Crystal; Symmetry; Method; Elastic constant C44 [GPa]; Poisson's ratio (Hill average); Longitudinal speed of sound in a polycrystal [km/s]; Transverse speed of sound in a polycrystal [km/s]; Elastic Debye temperature [K]
Ti3Co2In3; P-62m; MACE-MPA-0 (machine-learned potential); 52.66; 0.311; 5.040; 2.640; 344.5